Computed values

Crystal, Space group, Method, Elastic Debye temperature [K]
MoNb₂TaW₂, Amm2, DFT-PBEsol, 328.3
AgTiVZr₃, I4/mmm, SevenNet-0 (machine-learned potential), 204.5
NbSi₆Ti₂, C222, DFT-PBEsol, 738.2
V2NiCu, P4/mmm, DFT-PBEsol, 447.7
Ti2NbAl3, Cmmm, DFT-PBEsol, 508.2
NbZrTi2As2, Cmcm, PET-MAD-S 1.6 (machine-learned potential), 383.2
Sc3Zn4Sn2, P-62m, DFT-PBEsol, 357.5
AlTi₅, Cmmm, DFT-HSE06, 500.4
BeCdTe₃Zn, P3m1, DFT-PBEsol, 215.7
BrF₃PdRb₂, Amm2, DFT-PBEsol, 172.1
AlAsGa₂InP₃, Cm, GFN1-xTB (tight binding), 329.0
LiMgNaTe₂, Cm, DFT-PBEsol, 205.2
IrMgPtTi, I4̄m2, DFT-PBEsol, 362.9
Br₄Cs₃F₄Rb, Amm2, DFT-r2SCAN, 148.7
Au₃Y, Pmmn, DFT-PBEsol, 191.7
Co₄NiPd₃, P6̄m2, EAM (force field), 326.6